Within r²SCAN, Cs2Li2ZrTe4 (C2/m) is found to have a r2SCAN-calculated ε_inf of 6.93.
CaP2Se6Sn (P-1, No. 2) was studied in r²SCAN, where its r2SCAN-calculated ε_inf equals 8.03.
Within r²SCAN, Cl4IRb (C2/c, No. 15) is found to have a r2SCAN-calculated ε_inf of 3.50.
Within r²SCAN, Cu3KTe2 (C2/m, No. 12) is found to have a r2SCAN-calculated ε_inf of 8.61.
Within r²SCAN, Br2O2Sr2Zn (I4/mmm, No. 139) is found to have a r2SCAN-calculated ε_inf of 3.81.
CeLaO6Ta (P321, No. 150) was studied in r²SCAN, where its r2SCAN-calculated ε_inf equals 5.05.
Within r²SCAN, tetragonal LiO2Y is found to have a r2SCAN-calculated ε_inf of 3.53.
Within r²SCAN, BeGeO4Pb (R3, No. 146) is found to have a r2SCAN-calculated ε_inf of 3.68.